Simulation summary

r²SCAN run on GaAl7N8 (Cm) finished: temperature coefficient of the band gap at room temperature = -0.50 meV/K, band gap ZPR = -428 meV, total bandgap shift (zero-point + thermal) at room temperature = -495 meV, temperature-induced bandgap shift from 0 K to 300 K = -67 meV, mean ε∞ = 4.30
r²SCAN run on cubic HgCd3S4 (#215) finished: temperature coefficient of the band gap at room temperature = -0.22 meV/K, band gap ZPR = -82 meV, total bandgap shift (zero-point + thermal) at room temperature = -119 meV, temperature-induced bandgap shift from 0 K to 300 K = -37 meV, mean ε∞ = 6.30
r²SCAN run on orthorhombic TiSn3O8 (#71) finished: (∂Eg/∂T)_V at room temperature = -0.32 meV/K, electron-phonon zero-point renormalization of the band gap (fixed lattice) = -411 meV, phonon-induced band gap shift at room temperature (fixed lattice, including zero-point motion) = -447 meV
r²SCAN run on MgInAlF6 (P312) finished: (∂Eg/∂T)_V at room temperature = -1.89 meV/K, electron-phonon zero-point renormalization of the band gap (fixed lattice) = -613 meV, phonon-induced band gap shift at room temperature (fixed lattice, including zero-point motion) = -1019 meV
r²SCAN run on orthorhombic Sr2MgSb2 (#36) finished: (∂Eg/∂T)_V at room temperature = -0.23 meV/K, electron-phonon zero-point renormalization of the band gap (fixed lattice) = -55 meV, phonon-induced band gap shift at room temperature (fixed lattice, including zero-point motion) = -105 meV
r²SCAN run on cubic Zn4Te3Se (#215) finished: temperature coefficient of the band gap at room temperature = -0.38 meV/K, band gap ZPR = -56 meV, total bandgap shift (zero-point + thermal) at room temperature = -140 meV, temperature-induced bandgap shift from 0 K to 300 K = -84 meV, mean ε∞ = 7.50
r²SCAN run on tetragonal Ag2GaBS4 (#82) finished: (∂Eg/∂T)_V at room temperature = -0.30 meV/K, electron-phonon zero-point renormalization of the band gap (fixed lattice) = -94 meV, phonon-induced band gap shift at room temperature (fixed lattice, including zero-point motion) = -147 meV
r²SCAN run on monoclinic KNdPdO3 (#12) (remark: 4f levels left out) finished: (∂Eg/∂T)_V at room temperature = -0.31 meV/K, electron-phonon zero-point renormalization of the band gap (fixed lattice) = -302 meV, phonon-induced band gap shift at room temperature (fixed lattice, including zero-point motion) = -351 meV
r²SCAN run on AgInS2 (Pna21) finished: implicit (volume expansion) part of the temperature derivative of the energy gap at room temperature = -0.03 meV/K, thermal-expansion term of the zero-point band-gap renormalisation = -7 meV, lattice-expansion term of the band-gap renormalisation at room temperature = -13 meV
r²SCAN run on triclinic HfZr3O8 (#2) finished: (∂Eg/∂T)_V at room temperature = -0.45 meV/K, electron-phonon zero-point renormalization of the band gap (fixed lattice) = -489 meV, phonon-induced band gap shift at room temperature (fixed lattice, including zero-point motion) = -553 meV
r²SCAN run on beta-TeO3 finished: (∂Eg/∂T)_V at room temperature = -0.58 meV/K, electron-phonon zero-point renormalization of the band gap (fixed lattice) = -405 meV, phonon-induced band gap shift at room temperature (fixed lattice, including zero-point motion) = -497 meV
r²SCAN run on trigonal MgZn2N2 (#164) finished: (∂Eg/∂T)_V at room temperature = -0.21 meV/K, electron-phonon zero-point renormalization of the band gap (fixed lattice) = -152 meV, phonon-induced band gap shift at room temperature (fixed lattice, including zero-point motion) = -180 meV
r²SCAN run on monoclinic ScGaO3 (#15) finished: temperature coefficient of the band gap at room temperature = -0.82 meV/K, band gap ZPR = -555 meV, total bandgap shift (zero-point + thermal) at room temperature = -679 meV, temperature-induced bandgap shift from 0 K to 300 K = -124 meV, mean ε∞ = 3.90
r²SCAN run on tetragonal Mg3BN3 (#123) (remark: By 300 K the gap moves by over half of itself, which is too much for a theory of second order) finished: (∂Eg/∂T)_V at room temperature = -0.55 meV/K, electron-phonon zero-point renormalization of the band gap (fixed lattice) = -407 meV, phonon-induced band gap shift at room temperature (fixed lattice, including zero-point motion) = -482 meV
r²SCAN run on cubic HfAuIn (#216) finished: implicit (volume expansion) part of the temperature derivative of the energy gap at room temperature = -0.02 meV/K, thermal-expansion term of the zero-point band-gap renormalisation = -2 meV, lattice-expansion term of the band-gap renormalisation at room temperature = -5 meV
r²SCAN run on LiNbO3-type ZnSnO3 finished: implicit (volume expansion) part of the temperature derivative of the energy gap at room temperature = -0.18 meV/K, thermal-expansion term of the zero-point band-gap renormalisation = -54 meV, lattice-expansion term of the band-gap renormalisation at room temperature = -85 meV